crystal & space group & case & functional & result \\
\hline
orthorhombic CaZr$_2$TeO$_8$ & Cmmm & S$_{\mathrm{O}}$ defect (next to 1 Ca, 1 Te and 1 Zr), sublattice concentration 1/16 & SevenNet-0+D3(BJ) (machine-learned potential) & substitution energy E$_{sub}$ 3.38 eV \\
orthorhombic Ag$_2$BiSbSe$_4$ & Imma & - & PET-MAD-S 1.6 (machine-learned potential) & B$_0$ 59 GPa \\